{"formula": "eulytine-type BGO", "case": "Ni substituting for Ge", "xc": "HSE", "transition level above valence band (+1/0) [eV]": 0.20, "transition level below conduction band (+1/0) [eV]": 4.75, "transition level above valence band (0/-1) [eV]": 0.61, "transition level below conduction band (0/-1) [eV]": 4.35, "transition level above valence band (-1/-2) [eV]": 2.16, "transition level below conduction band (-1/-2) [eV]": 2.79}
{"formula": "BaMg5Bi4", "sg": "P-3m1", "case": "O on Bi's site, site 2d at 1/3 2/3 0.4", "xc": "r2SCAN+rVV10 with HSE06 band edges", "transition level above valence band (+1/0) [eV]": 0.47, "transition level below conduction band (+1/0) [eV]": 0.12, "transition level above valence band (0/-1) [eV]": 0.59, "transition level below conduction band (0/-1) [eV]": 0.00}
{"formula": "MnF5", "sg": "P2_1", "xc": "r2SCAN+rVV10", "volume [Å³ per atom]": 12}
{"formula": "KSnPS4", "sg": "P2_1/c", "case": "N substituting for S, 4e site at (0.13, 0.08, 0.93), most favorable growth conditions for the defect", "xc": "r2SCAN with HSE06 band edges", "formation energy with Fermi level at valence band top (charge +1) [eV]": 1.62, "formation energy with Fermi level at valence band top (charge 0) [eV]": 1.93, "formation energy with Fermi level at valence band top (charge -1) [eV]": 2.77}
{"formula": "Al2Si2O7", "sg": "C2/c", "case": "Nd substituting for Al", "xc": "r2SCAN with HSE06 band edges", "remark": "further charges may be stable", "zero phonon line (electron capture at charge +1) [eV]": 5.44, "relaxation energy (electron capture at charge +1) [eV]": 1.70, "mean phonon energy (electron capture at charge +1) [meV]": 75, "classical barrier to nonradiative capture (electron capture at charge +1) [eV]": 2.04, "emission peak if radiative (electron capture at charge +1) [eV]": 3.73, "emission width at 300 K (electron capture at charge +1) [eV]": 0.89}
{"formula": "sapphire (aluminium oxide)", "case": "Y substituting for Al complexed with an O interstitial", "xc": "HSE", "remark": "Y_Al–O_i(-2) is lower with its parts further apart; shallow levels aren't counted", "lowest stable charge [e]": -2}
{"formula": "Ga4Al5", "sg": "Cmmm", "case": "(110) face, GaAl2-terminated, with GaAl2 beneath", "xc": "r²SCAN", "work function [eV]": 4.1}
{"formula": "Gd2V2O7", "sg": "C2", "case": "(001) face, O-terminated, with V beneath, from the bulk band edges", "xc": "HSE", "electron affinity [eV]": 5.4}
{"formula": "zirconium molybdate", "sg": "C2/m", "case": "O interstitial", "xc": "r2SCAN+rVV10 with HSE06 band edges", "unpaired electrons (charge +4)": 0.00, "unpaired electrons (charge +3)": 1, "unpaired electrons (charge +2)": 0.00, "unpaired electrons (charge +1)": 1, "unpaired electrons (charge 0)": 0.00, "unpaired electrons (charge -2)": 0.00}
{"formula": "luzonite-type InGa3As4", "case": "Ga interstitial", "xc": "r2SCAN+rVV10 with HSE06 band edges", "remark": "further charges may be stable", "transition level above valence band (+2/+1) [eV]": 0.06, "transition level below conduction band (+2/+1) [eV]": 0.94, "transition level above valence band (+1/0) [eV]": 0.99, "transition level below conduction band (+1/0) [eV]": 0.01}
{"formula": "Cu5Sc5O13", "sg": "P1", "xc": "r²SCAN", "volume [Å³ per atom]": 12}
{"formula": "kesterite Ag2ZnGeS4", "sg": "I-4", "case": "Sb substituting for Ge", "xc": "r2SCAN with HSE06 band edges", "unpaired electrons (charge +1)": 0.00, "unpaired electrons (charge 0)": 1, "unpaired electrons (charge -1)": 0.00}